Computed values

Compound & Space group & Case & Functional & Electron work function [eV] \\
\hline
Zr6CN3 & R3 & (0001) surface, ending in N over 3 Zr and C & r2SCAN meta-GGA & 4.21 \\
MnW2B2 (110) & P4/mbm & outermost layer a half-occupied layer of B, subsurface W2B2 & r2SCAN meta-GGA & 4.89 \\